First-principles data

We ran PBE0-D3(BJ)/SMD//B3LYP-D4 on the wet-etch step in which H3PO4 in water breaks the Zr-O bond of the ZrO2 cluster model Zr(OH)3-OZr(OH)3 (no further explicit waters, etchant at 1 mol/L, a path on which the metal first binds the new group) (remark: this method missed its lab check; includes the metal's uptake of water; the metal may hold too few waters; forms with a further bridge, which can be much lower, were left out) and found that its Gibbs energy of the fourth intermediate relative to the separated reactants, with the bond whole and a new group other than water on the metal, 25 °C is -69.8 kJ/mol, its Gibbs energy at 25 °C of the fifth transition state, in which the zirconium–oxygen bond breaks, measured from the separate reactants is -36.1 kJ/mol and its free energy of the product complex with respect to the isolated reactants at 25 °C is -45.0 kJ/mol.
When H3PO4-assisted hydrolysis of the Si–N bond in the silicon nitride cluster model SiF3-NHSiF3 in aqueous solution (3 additional explicit water molecules, 1 M etchant, associative mechanism) is calculated with LC-ωPBE-D3(BJ)/SMD//B3LYP-D4 (remark: this method missed its lab check), the ΔG of adduct intermediate IM4 with respect to the separate reactants at 25 °C is -17.2 kJ/mol, the relative Gibbs free energy of TS5 vs. separated reactants (Si–O cleavage with H transfer, 25 °C) is 23.3 kJ/mol, the G(fifth intermediate, adduct) − G(separated reactants) at 25 °C is 7.7 kJ/mol, the Gibbs free energy of TS6 (Si-N bond cleavage) relative to the separated reactants at 25 °C is 11.9 kJ/mol and the free energy of the product complex with respect to the isolated reactants at 25 °C is -25.2 kJ/mol.
We ran ωB97M-V/SMD//B3LYP-D4 on the aqueous cleavage of the Si-Si bond of SiF3-SiF3 (a cluster model of silicon) by F⁻ (3 further explicit waters, etchant at 1 mol/L, associative path) (remark: this method missed its lab check) and found that its Gibbs energy of I4 with respect to the separated reactants at 25 °C, broken-bond species with a new group on the centre is -45.9 kJ/mol and its free energy of the product complex with respect to the isolated reactants at 25 °C is -171.8 kJ/mol.
We ran LC-ωPBE-D3(BJ)/SMD//B3LYP-D4 on the scission of the Si-N bond of Si(NH2)2(OH)-NHSiH3 (a Si3N4 model cluster) by OH⁻ in aqueous solution (4 additional explicit water molecules, 1 M etchant, associative mechanism) (remark: this method missed its lab check) and found that its ΔG of adduct intermediate IM4 with respect to the separate reactants at 25 °C is 25.9 kJ/mol, its G(fifth intermediate, adduct) − G(separated reactants) at 25 °C is 28.9 kJ/mol, its Gibbs free energy of TS6 (Si-N bond cleavage) relative to the separated reactants at 25 °C is 30.6 kJ/mol and its free energy of the product complex with respect to the isolated reactants at 25 °C is -22.3 kJ/mol.
When the breaking of the Si-O bond in a cluster model of SiO2, SiF3-OSi(OH)3, on reaction with F⁻ in the aqueous phase (6 additional explicit water molecules, 1 M etchant, associative mechanism) is calculated with r2SCAN-D4/SMD//B3LYP-D4 (remark: this method missed its lab check), the ΔG of adduct intermediate IM4 with respect to the separate reactants at 25 °C is -35.5 kJ/mol, the Gibbs energy at 25 °C of the fifth transition state, in which the silicon–oxygen bond breaks, measured from the separate reactants is -24.2 kJ/mol and the free energy of the product complex with respect to the isolated reactants at 25 °C is -39.6 kJ/mol.
When the SiF3-OAl(OH)3⁻ Si-O bond cleaved by OH⁻ in water (cluster model of Al silicate) (3 additional explicit water molecules, 1 M etchant, associative mechanism) is calculated with ωB97M-V/SMD//B3LYP-D4 (remark: this method missed its lab check; continuum solvation is poor at so high a charge; includes the metal's uptake of water; the metal may hold too few waters; forms with a further bridge, which can be much lower, were left out), the ΔG of adduct intermediate IM4 with respect to the separate reactants at 25 °C is 8.1 kJ/mol, the G(fifth intermediate, adduct) − G(separated reactants) at 25 °C is -12.8 kJ/mol, the Gibbs free energy of TS6 (Si-O bond cleavage) relative to the separated reactants at 25 °C is 2.8 kJ/mol and the free energy of the product complex with respect to the isolated reactants at 25 °C is -29.6 kJ/mol.